First-principles data

According to HSE06 with spin–orbit coupling, In0.875Al0.125P/In0.75Ga0.25As0.6875P0.3125 on AlP0.4375Sb0.5625(001) has an electron barrier from the first layer into the second of -0.439 eV, a hole barrier from the first layer into the second of -0.419 eV, a calculated first layer's gap of 1.62 eV and a calculated second layer's gap of 0.765 eV. According to r²SCAN+rVV10 with HSE06 band edges, a η′-Cu6Sn5(100) contact to cubic HfO2(110) (remark: this method failed a lab check: a barrier's change between two metals on one substrate) has an electron barrier of 2.26 eV and a hole barrier of 3.17 eV. According to DFT-r2SCAN, Pt on top of CdSe(000-1) has an interface energy of 0.778 J/m². At the r²SCAN+rVV10 level, cubic ErSb(100) covered by cubic YSb(100) shows a work of separation of 1.50 J/m², a shortest distance across of 3.08 Å and a contact potential of -0.0450 eV. According to r²SCAN+rVV10, hexagonal ZnO(0001)A covered by rhombohedral NaErS2(0001) has a work of separation of 1.51 J/m², a shortest distance across of 2.13 Å and an interface dipole of -2.97 eV. At the r²SCAN+rVV10 level, cementite-type Cr3C(010) covered by trigonal HfTe2(0001) shows a work of separation of 1.95 J/m², a shortest distance across of 2.55 Å and a contact potential of 0.0814 eV. According to r²SCAN+rVV10, trigonal SnS2(0001) covered by chalcopyrite MgGeP2(110) has a work of separation of 0.141 J/m², a shortest distance across of 2.15 Å and an interface dipole of -0.665 eV. According to r²SCAN+rVV10 with HSE06 band edges, R-3 ZnSnF6(01-12) on Pbam Ca2SnO4(010) has a valence offset (film less substrate) of -2.14 eV and a conduction offset (film less substrate) of -0.289 eV. At the DFT-r2SCAN level, Ti4HfN4 (C2/m, monoclinic) shows a calculated band gap of 0.00 eV. At the r²SCAN+rVV10 level, bcc Ta(110) covered by CsCl-type TmTl(110) shows a work of separation of 3.01 J/m², a shortest distance across of 2.97 Å and a contact potential of -1.11 eV. At the r²SCAN+rVV10 with HSE06 band edges level, the cubic Xe(100)/tetragonal InGaP2(100) [zincblende (110)] heterojunction shows a valence offset (film less substrate) of -2.88 eV and a conduction offset (film less substrate) of 2.31 eV. According to r²SCAN+rVV10 with HSE06 band edges, the tetragonal SnO2(100)/rhombohedral TlBiS2(10-11) heterojunction has a valence offset (film less substrate) of -2.98 eV and a conduction offset (film less substrate) of -0.526 eV. According to r²SCAN+rVV10 with HSE06 band edges, Fm-3m KBr(110) on Fm-3m BaO(100) has a valence offset (film less substrate) of -1.85 eV and a conduction offset (film less substrate) of 0.439 eV. According to r²SCAN+rVV10, a W0.25Mo0.75Te2/HfSe2 heterobilayer has a binding energy of 15.5 meV/Å², a spacing of 3.68 Å and an interface dipole of -0.125 eV. At the r²SCAN+rVV10 level, F-43m InAs(110) on P63/mmc BN(0001) shows a work of separation of 0.231 J/m², a shortest distance across of 3.45 Å and an interface dipole of 0.256 eV. According to r²SCAN+rVV10, Nb3Te4 (P63/m, hexagonal) has a shear modulus of 41 GPa and a Young's modulus of 102 GPa. At the r²SCAN+rVV10 level, cubic CdTe(100) covered by rock-salt LaBi(100) (remark: this method failed a lab check: work of separation) shows a work of separation of 0.854 J/m². According to r²SCAN+rVV10, monolayer BiOI on Ti(0001) has a unrelaxed work of separation of 1.09 J/m², a spacing of 2.46 Å, a work function of the contact of 4.63 eV and a change of vacuum level on adding the sheet of -0.457 eV. According to r²SCAN+rVV10, hexagonal BaNiO3(11-20) covered by rhombohedral Ni3Se2(10-11) has a shortest distance across of 1.86 Å and an interface dipole of 0.279 eV. According to r²SCAN+rVV10 with HSE06 band edges, I4/mmm Ba3In2O6(001) on P63/mmc MoTe2(0001) has a valence offset (film less substrate) of -0.469 eV and a conduction offset (film less substrate) of 0.439 eV. At the r²SCAN+rVV10 level, R32 Ni3S2(10-11) on Fm-3m Al(100) shows a work of separation of 2.13 J/m², a shortest distance across of 2.42 Å and a contact potential of 0.436 eV. According to r²SCAN+rVV10, Fm-3m Ir(100) on P4/nmm CaHCl(001) has a shortest distance across of 2.42 Å and an interface dipole of 1.28 eV. According to r²SCAN+rVV10, Pm-3m ZrRu(110) on Pm-3m HfRu(110) has a work of separation of 5.44 J/m², a shortest distance across of 2.79 Å and a contact potential of -0.137 eV. At the r²SCAN+rVV10 with HSE06 band edges level, an orthorhombic W2C(010) contact to c-BN(110) (remark: this method failed a lab check: a barrier's change between two metals on one substrate) shows an electron barrier of 3.23 eV and a hole barrier of 2.56 eV. According to r²SCAN+rVV10, orthorhombic Bi2TeO5(100) covered by fcc Pd(100) has a shortest distance across of 2.09 Å and an interface dipole of 0.667 eV. At the HSE06 with spin–orbit coupling level, the interface of Ge0.5Si0.5 with Si0.5Ge0.40625Sn0.09375 grown on Ge0.5Si0.5(001) shows an electron barrier from the first layer into the second of -0.00312 eV, a hole barrier from the first layer into the second of -0.226 eV, a calculated first layer's gap of 0.968 eV and a calculated second layer's gap of 0.739 eV. According to r²SCAN+rVV10, perovskite GdGaO3(001) covered by δ-NbN(100) (remark: this method failed a lab check: work of separation) has a work of separation of 2.09 J/m². According to r²SCAN+rVV10, P6/mmm SrPd5(10-10) on I-42m Cu2ZnSiTe4(001) (remark: this method failed a lab check: work of separation) has a work of separation of 2.08 J/m². At the r²SCAN with HSE06 band edges level, α-FeSi2 on top of CdSe(0001) (remark: this method failed a lab check: a barrier's change between two contacts on one III–V crystal; this method failed a lab check: a barrier's change between two nitrides or other such compounds on Si or Ge) shows an electron barrier of -0.282 eV and a hole barrier of 1.70 eV. According to r²SCAN+rVV10 with HSE06 band edges, F-43m CdS(110) on P4mm BaTiO3(110), fit 2 has a valence offset (film less substrate) of 1.28 eV and a conduction offset (film less substrate) of 0.103 eV. At the r²SCAN+rVV10 level, orthorhombic Ir2Si(001) covered by bcc Nb(110) shows a work of separation of 5.07 J/m², a shortest distance across of 2.54 Å and a contact potential of -0.498 eV. At the r²SCAN+rVV10 level, rhombohedral NaHoS2(10-14) covered by cubic CdTe(110) shows a work of separation of 0.317 J/m², a shortest distance across of 2.64 Å and an interface dipole of 0.367 eV.